Calculated properties

According to r2SCAN, the O_{i}–Ge_{Si} pair in quartz (silica) (P3221, no. 154) (charge state -2) has a Bader charge on a single O atom at 2.6 Å from the defect centre of -1.62 e, a net Bader charge of one oxygen atom located 3.0 Å from the center of the defect, for the lower-valued of 2 kinds of site there of -1.63 e, a net Bader charge of one oxygen atom located 3.0 Å from the center of the defect, for the higher-valued of 2 kinds of site there of -1.49 e, a net Bader charge of one oxygen atom located 3.2 Å from the center of the defect, for the lower-valued of 2 kinds of site there of -1.63 e, a net Bader charge of one oxygen atom located 3.2 Å from the center of the defect, for the higher-valued of 2 kinds of site there of -1.50 e and a Bader charge on a single O atom at 3.3 Å from the defect centre of -1.63 e.